{"compound": "gas-phase reaction Mn(EtCp)2 + NH3 → Mn(EtCp)(NH2) + EtCpH", "method": "PBE0-D3(BJ)", "remark": "a ground state's spin is unsure", "absolute wavenumber of the transition state's imaginary normal mode [cm-1]": 980, "TS N-H bond distance (cleaving bond) [angstrom]": 1.459, "TS Mn-C bond distance (cleaving bond) [angstrom]": 2.974, "dTS(C-H), forming bond [angstrom]": 1.262, "dTS(Mn-N), forming bond [angstrom]": 1.955}
{"compound": "gas-phase reaction TaH(OMe)4 → Ta(OMe)3 + MeOH", "method": "PBE0-D3(BJ)", "absolute wavenumber of the transition state's imaginary normal mode [cm-1]": 1138, "TS Ta-H bond distance (cleaving bond) [angstrom]": 1.906, "TS Ta-O bond distance (cleaving bond) [angstrom]": 2.144, "dTS(O-H), forming bond [angstrom]": 1.194}
{"compound": "gas-phase reaction SiH2Cl2 + H2O → SiHCl2(OH) + H2", "method": "PBE0-D3(BJ)", "absolute wavenumber of the transition state's imaginary normal mode [cm-1]": 1313, "TS O-H bond distance (cleaving bond) [angstrom]": 1.125, "TS Si-H bond distance (cleaving bond) [angstrom]": 1.700, "rTS(H-H, forming) [angstrom]": 1.149, "dTS(Si-O), forming bond [angstrom]": 1.808}
{"compound": "gas-phase reaction Cu(dmap)2 → Cu(CH3N(CH2)CH2CH(CH3)O) + Hdmap", "system": "Hdmap: 1-dimethylamino-2-propanol, dmap: 1-dimethylamino-2-propoxide", "method": "PBE0-D3(BJ)", "modulus of the imaginary harmonic frequency of the transition structure [cm-1]": 285, "stretched C-H bond length in the TS geometry (bond breaking) [angstrom]": 1.756, "stretched Cu-O bond length in the TS geometry (bond breaking) [angstrom]": 2.248, "dTS(O-H), forming bond [angstrom]": 1.051}